Within DFT-HSE06, W substituting for Am in RbAmCO5 (P63/mmc) (1 in 6) (remark: doubtful) is found to have a density of electronic states g(E) within roughly 0.4 eV on either side of the Fermi level of 0.149 states/eV per atom and a spin polarization near the Fermi level of 99.99 %.
Within WC, a (010) slab of Pb₃S₂Se (No. 11) (d_slab = 8.4 Å) is found to have a computed energy band gap of 1.25 eV.
A (100) slab of NbSiC₂ (No. 31) (d_slab = 6.3 Å) was studied in DFT-r2SCAN, where its surface formation energy equals 1.98 J m⁻².
Within DFT-r2SCAN, ordered CaGa₀.₅Al₀.₅ (No. 63) is found to have a density of electronic states g(E) within roughly 0.4 eV on either side of the Fermi level of 0.557 states/eV per atom.